First-principles data

Formula; Case; Method; Remark; A_iso(¹¹⁵In) [MHz]; Smallest-magnitude principal value of the ¹¹⁵In hyperfine tensor [MHz]; Principal hyperfine parameter A_ii of ¹¹⁵In (second largest in magnitude) [MHz]; Principal hyperfine parameter A_ii of ¹¹⁵In (largest in magnitude) [MHz]
amorphous mixed oxide of indium, gallium and zinc in the atomic proportions 1:1:2; "In atom (neighbours O at 2.03, 2.14, 2.18, 2.23, 2.26 and 2.55 Å; nearest metal Ga at 2.86 Å; 4.3 Å from the defect) at an O vacancy (charge +1; the missing O was bonded to 2 Ga and 1 Zn; nearest metals Ga at 1.5 Å, Ga at 1.8 Å, Zn at 2.0 Å, In at 3.2 Å and Zn at 3.2 Å)"; DFT (r2SCAN); "not checked against measurements; a learned potential made the glass; the structure isn't a minimum in HSE06; this method's Ga and In couplings were 30 to 70% too small in two measured radicals; the isotropic part lacks core polarization; this form is never the stable one in HSE06"; 53.6; 52.5; 52.9; 55.6